According to r2SCAN+rVV10, CaN₂I₂ in C2/m, monoclinic has a hole effective mass along the a axis of 0.85 m0 and a hole eff. mass (b direction) of 0.94 m0.
According to r2SCAN meta-GGA, Rb₅Zr₂F₁₃ in C2/m, monoclinic has an average electron effective mass of 5.20 m0.
According to r2SCAN meta-GGA, fcc zirconium has a Zr 4d PDOS at EF (states/eV/Zr atom) of 1.22.
According to HSE06 hybrid DFT, Fe₂NbV₃(PO₄)₆ in P1, triclinic has a theoretical direct band gap of 2.59 eV.